Ra2Sn in Fm-3m; PET-MAD-S 1.6 (machine-learned potential); average volume per atom: 52.0 Å^3/atom
D022 NbAl3 in I4/mmm; GGA-PBEsol; DOS near E_F (about ±0.4 eV): 0.179 states/eV per atom
discandium carbide(11-20) surface in P-3m1, 8.2 Å film; HSE06; computed VBM–CBM gap: 0.00 eV
CeRh2Ge2(100) surface in I4/mmm, 4.1 Å film; EV93; vacuum work function: 3.63 eV
rutile iridium oxide(100) surface, 4.5 Å film; LDA; vacuum work function: 6.31 eV
PtNi4(110) surface in I4/m, 4.0 Å film; PBEsol+SOC; magnetic moment: 0.63 Bohr magnetons per atom
CuAgHfP2 in Cm; vdW-DF3-opt2; DOS near E_F (about ±0.4 eV): 0.147 states/eV per atom
zinkosite (zinc sulfate), arsenic on the oxygen site (site 2 of 3), 6.25% As; mBJ; computed energy separation between the highest filled and lowest empty states: 2.794 eV
VCr4Ir5 in P4/mmm; vdW-DF-C09; DOS near E_F (about ±0.4 eV): 1.026 states/eV per atom
Au3Ag4In2(100) surface in C2/m, 8.8 Å film; HSEsol+SOC (remark: doubtful); DOS near E_F (about ±0.2 eV): 0.313 states/eV per atom
Ti8Ni2CuAg in I4/mmm; vdW-DF-cx (remark: doubtful: it includes the strain energy of another functional's geometry); formation energy referenced to the P4/mmm phases of Ti4NiCu and Ti4NiAg: 11.19 meV atom⁻¹
MnBe3Se4 in P-43m; PBEsol+DMFT (remark: not the ground state); maximum long-time d-shell magnetic moment in the paramagnetic phase: 4.776 Bohr magnetons; largest instantaneous d-shell magnetic moment: 4.800 Bohr magnetons
Pt3NiO8 in R-3m; vdW-DF2; computed VBM–CBM gap: 0.58 eV
Fe8Al3(10-11) surface in R-3m, 10.3 Å film; GGA-PBEsol; avg. NN distance r_NN: 2.380 Å; slab thickness between the outermost nuclei: 9.827 Å; shortest interatomic distance: 2.306 Å
Ta8Sn(110) surface in I4/mmm, 13.9 Å film; HSE06 (remark: doubtful: it includes the strain energy of another functional's geometry); specific surface energy: 3.10 J m-2
V3Ru3Ga2(11-20) surface in R3m, 4.2 Å film; GGA-PBEsol; vacuum work function: 4.58 eV
Zr4CuP in P4/mcc, boron on the phosphorus site, 1 in 4; r²SCAN; cell length a: 6.472 Å; c: 5.343 Å; mean dopant–neighbour distance over the 10 closest atoms: 2.680 Å; atomic volume change ΔΩ/Ω_0: -1.021 %
CsScMnBr6 in P312, Cl substituting for Br, 16.7% Cl; r2SCAN0; computed widest band gap in the vicinity of the Fermi level: 5.268 eV; computed energy separation between the highest filled and lowest empty states: 5.268 eV; cell spin magnetic moment: 5 Bohr magnetons; maximum local spin moment: 4.612 Bohr magnetons
TaW6 in R-3; r2SCAN+rVV10; DOS near E_F (about ±0.2 eV): 0.345 states/eV per atom
WMo2O8 in P-3m1; r2SCAN+rVV10; formation energy: -2.10 eV/atom
Lu2Te3 in R-3, (11-20) surface, 3.7 Å film; GGA-PBEsol; EA: 3.94 eV
AuGaSe2(101) surface in I-42m, 5.1 Å film; GGA-PBEsol; EA: 4.06 eV
Fe2Co3Ge(10-10) surface in P-3m1, 10.3 Å film; HSE06 (remark: doubtful: it includes the strain energy of another functional's geometry); specific surface energy: 2.37 J m-2
NaLiBeGeSe4 in I-4; HSE06 (remark: doubtful: the cell and its end members may not have kept one structure); formation energy referenced to the I-4 phases of Na2BeGeSe4 and Li2BeGeSe4: 11.90 meV atom⁻¹